Calculated properties

LC-ωPBE-D3(BJ)/SMD//B3LYP-D4 run on aqueous cleavage of the In-O bond of In(OH)2(H2O)-OGa(OH)2(H2O) (a cluster model of an oxide of In, Ga, Zn or Sn, such as IGZO or ITO) by H2O2 (keeping its O-O bond), 3 further explicit waters, etchant at 1 mol/L, a path on which the metal first binds the new group (remark: this method missed its lab check; the change with temperature is unreliable; the metal has fewer neighbors than in many solids, so may react far more easily than its film; the metal may hold too few waters; ωB97M-V's barriers on metals are below measured ones; forms with a further bridge, which can be much lower, were left out) finished: log10 of the per-bond transition state theory rate in s⁻¹ at 80 °C in 1 M etchant = 6.7